Si(100)-(2×1), with one H on each dimer atom, reaction GeH4 → GeH3* + H* (opening one of the surface's Si-Si bonds), 1.18 nm² cell | ωB97M-V//r²SCAN+rVV10 (remark: r2SCAN+rVV10 missed its lab check on barriers) | activation energy from the adsorbed state 2.68 eV | transition-state energy relative to the separated reactants 2.42 eV
methylated a-SiO2 slab modeling SiOCH, bearing 2.8 Si-CH3 groups and 1.4 OH groups per nm², reaction O-H* + Si(nBu)(OH)3 → O-Si(nBu)(OH)2* + H2O (Si(nBu)(OH)3 = butyltrihydroxysilane), surface cell area 1.45 nm² | r²SCAN+rVV10 (remark: this method missed its lab check on barriers; one patch of a glass that a learned potential made; the slab may have a lower form) | activation energy from the adsorbed state 1.35 eV | transition-state energy relative to the separated reactants 0.23 eV
otherwise H-covered Si(001) with a (2×1) reconstruction, reaction AsH2C(CH3)3(g) → AsHC(CH3)3* + H* (dissociative adsorption) at the two atoms of one dimer (bare Ge and bare Ge), 2.36 nm² supercell | RPBE//r²SCAN+rVV10 (remark: r2SCAN+rVV10 missed its lab check on barriers) | activation barrier relative to the adsorbed state 0.59 eV | transition-state energy relative to the separated reactants 0.30 eV | Ea,rev 1.24 eV
non-crystalline Al2O3 with 7.2 surface OH groups per square nanometer, reaction O-H* + MoO2Br2 → O-MoOBr2(OH)*, surface cell area 1.11 nm² | r²SCAN+rVV10 (remark: this method missed its lab check on barriers; includes a surface proton's move; one patch of a glass that a learned potential made; the slab has a lower form) | activation energy from the adsorbed state 1.03 eV
amorphous silicon oxycarbide with 9% C and no H (modelled as Si42C10O64), reaction Si-O + NH3 → Si-NH2 + H-O of one molecule with one Si-O bond, mean over 3 typical bonds | PBE0-D3(BJ) on r²SCAN+rVV10 geometries (remark: barely checked against measurements; the glass is a bond-switching model; probably about 0.2 eV too low, to judge by coupled cluster on molecules; at some sites the attacked bond doesn't fully break; at some sites it includes the molecule's move from another atom, where it may react more easily) | ETS − E(lowest state of the molecule beside the bond) 2.01 eV